Calculated properties

otherwise H-covered Si(001)-2×1, reaction GeCl4(g) → GeCl3* + Cl* (dissociative adsorption; GeCl3 goes to the Ge atom and Cl to the Si atom) at the two atoms of one dimer (bare Si and bare Ge), 2.36 nm² cell
functional: r2SCAN+rVV10
Ge-Ge bond length of the newly formed bond in the product: 2.44 Å
Cl-Si bond length of the newly formed bond in the product: 2.07 Å

bare germanium (001) wafer surface, 2×1 reconstructed, reaction Ge2H6(g) → Ge2H5* + H* (dissociative adsorption) at neighbouring atoms of two dimers in one row (bare Ge and bare Ge), 2.56 nm² surface cell
functional: r2SCAN+rVV10
Ge-Ge bond length of the newly formed bond in the product: 2.43 Å
H-Ge bond length of the newly formed bond in the product: 1.55 Å